First-principles data

* FIPb, free-standing 2D crystal, ε_biax = -1.5% in plane: HSE06 calculated lowest direct band-gap energy E_dir 3.740 eV
* monoclinic AsBr4Cu (space group #12), at p = 1.5 GPa: LDA calculated lowest direct band-gap energy E_dir 0.283 eV
* Mg3CdZn2O6 (space group Cm): PBE0@PBE calculated lowest direct band-gap energy E_dir 3.643 eV
* tetragonal ordered ZnS0.5Se0.5 (space group #115), -1.2% [001] uniaxial strain: PBE calculated lowest direct band-gap energy E_dir 1.507 eV
* trigonal Mg2O3Zn (space group #164), +3% uniaxial deformation along [0001], cell otherwise fixed: PBE calculated lowest direct band-gap energy E_dir 2.702 eV
* α-Ga2O3 (space group R-3c): r2SCAN calculated lowest direct band-gap energy E_dir 3.807 eV; vs experimental value: smallest direct gap 5.3 eV (α (corundum))
* rhombohedral zinc metastannate (space group #161), biaxial ε_∥ = -3.6%, (0001) plane: PBE0@PBE calculated lowest direct band-gap energy E_dir 3.662 eV; vs experimental value: unstrained ZnSnO3 (R3c): band gap 3.4 eV
* ordered In0.5Ga0.5S0.5Se0.5, free-standing 2D crystal, ε_biax = +3% in plane: PBEsol calculated lowest direct band-gap energy E_dir 1.304 eV